Simulation summary

r2SCAN+rVV10 gives the ligand transfer F* + BBr3 → Br* + BFBr2, which hands Br to a top Al atom (originally bonded to 4 F and 2 O) on AlOF in the amorphous phase (A = 1.39 nm² per surface cell) (remark: one site of one small amorphous model; the starting site has a lower form) a r(Br–Al) for the newly formed bond, product of 2.75 angstrom.